First-principles data

Task: estimate the LAK on r2SCAN geometries result for a Zn atom (neighbours O at 1.89, 1.90 and 2.04 Å; nearest metal In at 2.83 Å; 1.87 Å from the defect) at an O vacancy (charge +1; the missing O was bonded to 1 In, 1 Ga and 1 Zn; nearest metals Zn at 1.9 Å, In at 2.1 Å, Ga at 2.1 Å, Ga at 3.1 Å and Zn at 3.7 Å) in low-density a-InGaZnO₄ (ρ = 4.75 g/cm³) (remark: a learned potential made the glass; this form is never the stable one in HSE06).
Answer: s-orbital spin population in the atom's PAW sphere 0.014 electrons, p-orbital spin population in the atom's PAW sphere 0.021 electrons and d spin density integrated over the atom's PAW sphere 0.013 electrons